When tetragonal PtSiZr4 in P4/mcc, No. 124 is calculated with HSE06 (remark: doubtful: it includes the strain energy of another functional's geometry), the formation enthalpy is -0.8 eV per atom.
We ran PBEsol on a thin film exposing the (110) face of NbPd3Zr4 (about 7 Å thick, with Pt for the outermost Pd) and found that its work function is 4.1 eV.
We ran v2-sregTM on tetragonal BaIn3Sr2(110) in P4/mmm, No. 123 (8.6 Å film) and found that its work function is 3.2 eV.
We ran r2SCAN on Zr substituting for V in Ni3V2O8 in Cmce (1 in 4) and found that its a-axis lattice constant is 5.887 angstrom, its lattice constant b is 11.50 angstrom, its cell parameter along the c axis is 8.296 angstrom, its mean dopant–neighbour distance over the 4 closest atoms is 1.973 angstrom and its relative change in volume per atom is 2.562 %.
We ran rVV10 on tetragonal Al2Ga2Yb(100) in I4/mmm, No. 139 (4.1 Å film) and found that its work function is 4.2 eV.
When D019 SnTi3(10-11) (10.3 Å film) is calculated with r2SCAN, the work function is 3.5 eV.
We ran r2SCAN+SOC on trigonal Nb3Sn2V4(11-20) in P-3m1, No. 164 (4.5 Å film) and found that its electronic density of states near the Fermi level (within about 0.2 eV) is 1.101 states/eV per atom.
When a neutral missing W atom (VW) (site 3 of 3) in orthorhombic MoRu12W3 in Pmm2, No. 25 (32-atom cell, from the pure elements) is calculated with rev-vdW-DF2 (remark: doubtful: it includes the strain energy of another functional's geometry), the energy of formation is 3.4 eV.